Computed values

Q: What does HSE06 give for oxygen vacancy, low-density amorphous InGaZnO$_4$, 4.75 g/cc (averaged over 4 O sites, each coordinated by 1 In, 1 Ga and 1 Zn) (remark: a learned potential made the glass; not checked against measurements; the RPA puts such levels lower in energy)?
A: The (2+/0) level's depth below the conduction band minimum is 0.47 eV, the CTL (+2/0) depth from the CBM, including any downhill hop at each charge is 0.39 eV and the (+2/0) level depth below E$_C$, both charge states fixed at one site is 0.47 eV.